[DFT (r2SCAN)] Cd3Zn5O8 (space group Pm): conduction-band effective mass = 0.10 m_0